When TiVRuSi2 (space group Pmc21) is calculated with vdW-DF-cx, the electronic DOS in a window of about ±0.4 eV centered on the Fermi energy is 0.859 states/eV per atom.

We ran optB88-vdW on the point defect Sn_{Mg} (13-fold site) in CuInMg₄ (space group C2/c) (1 in 16) and found that its electronic DOS in a window of about ±0.4 eV centered on the Fermi energy is 0.381 states/eV per atom.

When Mg₃Rh₄Ti (space group P4/mmm) is calculated with DFT (r2SCAN), the electronic DOS in a window of about ±0.4 eV centered on the Fermi energy is 0.377 states/eV per atom.

We ran DFT (LDA) on the neutral point defect Bᵢ in BNi₂ (space group Pnma) (24-atom cell) and found that its electronic DOS in a window of about ±0.4 eV centered on the Fermi energy is 0.479 states/eV per atom.